famatinite-type Cu3SbSe4 by r²SCAN → density of electronic states g(E) within roughly 0.2 eV on either side of the Fermi level 0.258 states/eV per atom
GaTi5 (Cmmm, #65), +3% strain along [001], no Poisson relaxation by HSE06 → density of electronic states g(E) within roughly 0.2 eV on either side of the Fermi level 0.930 states/eV per atom